Crystal	Symmetry	Case	Method	Remark	Result	measured
PbMgSe₂	P-6m2	-	DFT-LDA	doubtful	average DOS within approximately ±0.2 eV of the Fermi level 0.306 states/eV per atom	-
Ag₂CuSn	Pm	under uniaxial strain of +3.6% in the [010] direction, other dimensions fixed	DFT-LDA	-	average DOS within approximately ±0.2 eV of the Fermi level 0.295 states/eV per atom	-
TaNbW₂C₄	P2/m	-1% isotropic strain within the (100) plane	GGA-PBE	-	average DOS within approximately ±0.2 eV of the Fermi level 0.399 states/eV per atom; energy difference ΔE with respect to the unstrained lattice 3.912 meV per atom; average in-plane normal stress (+ tensile, − compressive) -5.796 GPa	-
IrMoO₅	Amm2	-0.8% isotropic strain within the (001) plane	GGA-PBE	doubtful	average DOS within approximately ±0.2 eV of the Fermi level 0.256 states/eV per atom	-
PdPtTe2Se2	P2/m	-	GGA-PBEsol	-	average DOS within approximately ±0.2 eV of the Fermi level 0.415 states/eV per atom	-
hcp Sc	P63/mmc	+2.25% biaxial strain in the (10-10) plane	GGA-PBEsol	-	average DOS within approximately ±0.2 eV of the Fermi level 2.042 states/eV per atom; average Fermi velocity 2.273 10⁵ m/s; energy difference ΔE with respect to the unstrained lattice 8.664 meV per atom; average in-plane normal stress (+ tensile, − compressive) 2.380 GPa	-
NbN	Fm-3m	-	rVV10	-	average DOS within approximately ±0.2 eV of the Fermi level 0.524 states/eV per atom	-
Ti₂NbN₃	I4/mmm	+1.5% isotropic strain within the (001) plane	r2SCAN meta-GGA	-	average DOS within approximately ±0.2 eV of the Fermi level 0.445 states/eV per atom; energy difference ΔE with respect to the unstrained lattice 8.985 meV per atom; average in-plane normal stress (+ tensile, − compressive) 9.644 GPa	-
MoTi₂NbN₄	P2/m	same cell size and shape as ZrTi₂NbN₄	GGA-PBEsol	-	average DOS within approximately ±0.2 eV of the Fermi level 0.501 states/eV per atom	-
AuIn	R-3m	-	PBEsol+SOC	-	average DOS within approximately ±0.2 eV of the Fermi level 0.360 states/eV per atom	-
FeNi	R-3m	-	GGA-PBE	-	average DOS within approximately ±0.2 eV of the Fermi level 0.870 states/eV per atom; average Fermi velocity 3.572 10⁵ m/s; spin polarization near the Fermi level -52.04 %; max. atomic spin moment ms 2.461 μ_B	Fe0.5Ni0.5 (alloy, Fm-3m): ordered moment 2.54 μB (single crystal, for Fe, 300 K, disordered, neutron scattering)
NiPd	R-3m	-	PW91	-	average DOS within approximately ±0.2 eV of the Fermi level 1.622 states/eV per atom; average Fermi velocity 2.811 10⁵ m/s; spin polarization near the Fermi level -80.05 %; max. atomic spin moment ms 0.836 μ_B	-